ThCoGe (space group P63/mmc) | DFT (r2SCAN) | magnetization μ_0M (r2SCAN): 0.15 T